Computed values

PBEsol run on Al₃PdNi₂Y₃ in P-6, No. 174 finished: density of states within about 0.4 eV of the Fermi energy = 0.693 states/eV per atom, YNiAl–YPdAl mixing energy (P-62m endmembers as reference) = -6.731 meV/atom
LDA run on C38-type manganese aluminum germanide, (100)-oriented surface, film thickness 5.8 Å finished: vacuum work function = 4.55 eV